With HSE06, we obtain for wurtzite ZnO containing 50 at.% beryllium relative to total cations (unstressed single-domain crystal, disorder represented by a single Zn24Be24O48 quasirandom cell) (remark: not checked against measurements) a piezoelectric constant e31 of -0.45 C/m², a piezoelectric constant e15 of -0.23 C/m² and a piezoelectric constant e31,f of a clamped film of -0.39 C/m².
With r2SCAN+rVV10, we obtain for rutile TiO2 with 1 Ti replaced by Al and 1 interstitial hydrogen in a supercell of 16 formula units (most stable configuration found, cell and ions fully relaxed, P1 symmetry, ideal rutile axes (a ≤ b)) (remark: not checked against measurements; the rutile cell can't hold a distortion that may lower it; the cell is polar, so this may be a frozen ferroelectric's response; undoped rutile TiO2 comes out much too soft; includes local shifts around the defects) an ionic polarization from formal charges of 6.0 μC/cm².